[WC] rhombohedral RhPt(101̄1) slab (R3̄m), slab thickness = 4.7 Å: work function = 5.40 eV
[PBEsol+DMFT] tetragonal Ni₄Zn(1 1 0) slab (I4/m), slab thickness = 11.7 Å: largest lasting moment of a d shell in the paramagnet = 0.546 μB, largest instantaneous moment of a d shell = 1.004 μB, mass enhancement of the quasiparticles = 2.301
[vdW-DF] TiMo3S4Se2Te2 (Cm): density of states within about 0.4 eV of the Fermi level = 0.482 states/eV per atom
[HISS] rhombohedral CaYSeS(112̄0) slab (R3m), slab thickness = 5.9 Å: density of states within about 0.2 eV of the Fermi level = 0.357 states/eV per atom
[HISS] monoclinic V₅Ru₂ (C2/m): density of states within about 0.2 eV of the Fermi level = 0.397 states/eV per atom
[mBEEF] orthorhombic Sr₅Ag₃ (Fmmm), La at the Sr position (4-fold site), 1/20 substitution: density of states within about 0.4 eV of the Fermi level = 0.743 states/eV per atom
[SCAN+rVV10] hexagonal HfAuAl(112̄0) slab (P6₃/mmc), slab thickness = 4.4 Å (remark: doubtful: it includes the strain energy of another functional's geometry): surface energy = 1.97 J/m2
[MACE-MPA-0 (machine-learned potential)] hexagonal ScRu₆P₄ (P6̄m2), neutral Ru on the P site (6-fold site), 33-atom supercell, referenced to the pure elements: formation energy = 3.09 eV
[hybrid DFT (HSE06)] rhombohedral RbGdO₂(112̄0) slab (R3̄m), slab thickness = 3.5 Å: calculated band gap = 3.12 eV
[HSE12] ε-indium monoselenide (P6̄m2), C at the Se position (site 1 of 2), 1/16 substitution: calculated gap between filled and empty levels = 0.813 eV
[DFT-LDA] tetragonal Ti₄Co (I4/m) (remark: doubtful: it includes the strain energy of another functional's geometry): formation energy = -0.15 eV/atom
[DFT (r2SCAN)] tetragonal LiPbTeF (P4/nmm): volume = 22.1 Å³/atom
[hybrid DFT (HSE06)] orthorhombic Sr₂HfTe₄(0 1 0) slab (Pbam), slab thickness = 6.6 Å: calculated band gap = 1.29 eV
[hybrid DFT (HSE06)] CoCuSn6 (R-3), (10-10) surface, 8.8 Å film: density of states within about 0.2 eV of the Fermi level = 0.360 states/eV per atom
[optB88-vdW] cubic Ca₂PtPd(1 1 0) slab (Fm3̄m), slab thickness = 4.9 Å: surface energy = 0.93 J/m2
[hybrid DFT (HSE06)] trigonal SrCoSeO₆ (P312), neutral Li interstitial, simulation box of 27 atoms: net spin moment of the cell = 2 μB, largest spin moment on one atom = 0.482 μB
[LAK] triclinic Mg₂MnI₃Br₃ (P1) (remark: doubtful): hole mass (harmonic mean over directions) = 1.021 m_e
[PET-MAD-S 1.6 (machine-learned potential)] tetragonal Nb₂TiMoC₄ (I4̄m2): lowest optical phonon at the zone centre (negative if imaginary) = 57.29 cm⁻¹
[TM] LaRuNAs (P4/nmm), neutral N vacancy, 32-atom cell, from the pure elements (remark: doubtful: it includes the strain energy of another functional's geometry): formation energy = 1.15 eV
[WC] tetragonal AuZn₄Ga (P4/mmm), Ge at the Ga position, 1/4 substitution (remark: doubtful): substitution energy = 0.43 eV
[DFT (PBEsol)] tetragonal Ta₄N₅ (I4/m), P at the N position (4-fold site), 1/20 substitution: substitution energy = 3.54 eV
[PET-OMat-S (machine-learned potential)] hexagonal Zr₂PdAl₃ (P6₃/mmc): shear modulus (Hill average) = 74.76 GPa, Young's modulus (Hill average) = 185.4 GPa, elastic constant C11 = 218.0 GPa, elastic constant C12 = 53.82 GPa, elastic constant C13 = 79.92 GPa, elastic constant C33 = 206.3 GPa
[hybrid DFT (HSE06)] hexagonal YRh₂Zn₃ (P6/mmm), Li at the Zn position, 1/18 substitution: substitution energy = 0.58 eV
[DFT (PBEsol)] tetragonal HfGaAl(1 0 0) slab (P4/nmm), slab thickness = 3.8 Å: surface energy = 1.77 J/m2
[hybrid DFT (HSE06)] hexagonal yttrium fluoroselenide (YSeF) (P6₃/mmc), (101̄0) surface, slab thickness = 10.5 Å: mean distance to the nearest neighbour = 2.443 Å, distance between the film's outermost nuclei = 10.68 Å, shortest distance between two atoms = 1.971 Å
[DFT-LDA] hexagonal TiMoN₂ (P6₃/mmc): density of states within about 0.4 eV of the Fermi level = 0.426 states/eV per atom
[SG4] LaPt2PdSi2 (P-3m1), (11-20) surface, 10.5 Å film: work function = 4.12 eV
[DFT (r2SCAN)] Si4C3Ge (Pmm2), P substituting for C (site 2 of 2), 1 in 12: substitution energy = 0.81 eV
[DFT (PBEsol)] cubic Ti₆PtAu (Pm3̄), Pd at the Au position, 1/4 substitution: density of states within about 0.4 eV of the Fermi level = 1.169 states/eV per atom
[hybrid DFT (HSE06)] tetragonal CaMg₂CdSe₄ (I4/mmm): volume = 22.7 Å³/atom
[hybrid DFT (HSE06)] Cu2ZnSiSe4 (Pmn21), Pb substituting for Cu, 1 in 8: calculated widest gap near the Fermi level = 1.448 eV, calculated gap between filled and empty levels = 0.000 eV; vs experiment: undoped Cu2ZnSiSe4 (orthorhombic, wurtzite-derived, Pmn21): band gap = 2.2 eV
[hybrid DFT (HSE06)] monoclinic Ge₇C₅ (Cm) (remark: doubtful): density of states within about 0.4 eV of the Fermi level = 0.087 states/eV per atom